Calculated properties

At the DFT (r2SCAN) level, orthorhombic ScMgZnIn (space group Pmmm) shows a second-order elastic constant C44 of 38.9 GPa, a second-order elastic constant C55 of 60.6 GPa and a second-order elastic constant C66 of 65.3 GPa. According to DFT (r2SCAN), rhombohedral Na8SnSi6O18 (space group R-3m) has a splitting of the top two valence bands of 0.00 eV. According to r2SCAN+rVV10, monoclinic Sr5CaSe6 (space group C2/m) has a dNN(Ca–Se) of 3.03 angstrom and a dNN(Sr–Se) of 3.09 angstrom. At the r2SCAN+rVV10 level, triclinic C14H14O2 (space group P-1) shows a dNN(C–H) of 1.08 angstrom, a dNN(C–O) of 1.21 angstrom and a shortest C–C distance of 1.34 angstrom. At the DFT (r2SCAN) level, orthorhombic Zr2RhZn (space group Amm2) shows an imaginary part of the interband dielectric function at 3 eV of 16 and an imaginary part of the interband dielectric function at 5 eV of 7.8. According to DFT (r2SCAN), orthorhombic ScTi2N2 (space group Immm) has a reflectivity (450 nm) of 45 %, a reflectivity (550 nm) of 42 %, a reflectivity (633 nm) of 44 % and a reflectivity (650 nm) of 45 %. According to r2SCAN+U, Mg2NiTa2O8 (space group C2/c) has a conduction-band effective mass of 4.60 m0. At the DFT (r2SCAN) level, orthorhombic AgBi2IrO8 (space group Cmmm) shows a logarithmic derivative of the magnetic moment with respect to volume of 1.78 and an incompressibility K of 131 GPa.